Computed values

At the r2SCAN+rVV10 level, a slab model of the monoclinic ZrO₂ (111) surface (P21/c, free-standing, 5 cation layers) (after adsorption of 4 HF per 49 Å² on each of the two surfaces) (remark: not checked against measurements) shows an average cation–F bond length for surface F coordinated to 1 cation of 2.00 Å, a mean q_Bader of surface F bound to 1 cation of -0.74 e, an average bond length d_avg of surface F coordinated to 2 metal atoms of 2.09 Å, an average Bader charge on surface F atoms bonded to 2 cations of -0.78 e, an average bond length d_avg of surface O coordinated to 3 metal atoms of 2.08 Å and an average Bader charge on surface O atoms bonded to 3 cations of -1.29 e.

At the r2SCAN+rVV10 level, a slab model of the monoclinic Hf₀.₅Zr₀.₅O₂ (001) surface (P21/c, free-standing, 8 cation layers) (Hf and Zr on alternate atomic planes, top and bottom surfaces each with 2 × (2 F in place of one O) per 27 Å² cell) (remark: not checked against measurements) shows a mean bond length of F bound to 1 cation (at the face with the lower vacuum level) of 1.89 Å, a mean Bader charge of F bound to 1 cation (at the face with the lower vacuum level) of -0.66 e, a mean bond distance from F to its 2 nearest-neighbor cations at the surface where the vacuum level is lower of 2.09 Å, a Bader charge averaged over F sites bound to 2 cations on the face of lower vacuum level of -0.74 e, a mean bond distance from O to its 3 nearest-neighbor cations at the surface where the vacuum level is lower of 2.09 Å and a Bader charge averaged over O sites bound to 3 cations on the face of lower vacuum level of -1.30 e.

According to r2SCAN+rVV10, a slab model of the orthorhombic Pca21 HfO₂ (101) surface (free-standing, 8 cation layers) (P along c, 2 F⁻ adsorbed on the P+ surface and 2 F substituting for O on the P− surface per 36 Å²) (remark: not checked against measurements; it may have no barrier to the lower form; only metastable) has a mean bond length of F bound to 1 cation (at the polarization's negative face) of 1.92 Å, a mean Bader charge of F bound to 1 cation (at the polarization's negative face) of -0.71 e, a mean M–(μ_2-F) bond distance on the face with negative bound charge of 2.16 Å, an avg. F Bader charge (bound to 2 cations, negative polar face) of -0.78 e, a mean M–(μ_2-O) bond distance on the face with negative bound charge of 2.00 Å and an avg. O Bader charge (bound to 2 cations, negative polar face) of -1.30 e.